First-principles data

Calculations on the reaction Si-C + H2O → Si-OH + H-C of one molecule with one Si-C bond in amorphous SiCN:H with a hydrogen content of 39 at.% (simulation cell Si36N22C28H54) (transition state of attack on Si bonded to 2 N and 2 C, at one 1.92 Å bond chosen for a low-energy TS, the leaving C linked to 1 H and 3 Si with angles of 93°, 102° and 146° to that bond) with r2SCAN+rVV10 (remark: the glass is a bond-switching model) yield a Bader charge of the attacked Si of 2.90 e, a Bader charge of the leaving C of -2.02 e, a Bader charge of the molecule's O of -1.35 e and a Bader charge of the transferred H of 0.56 e.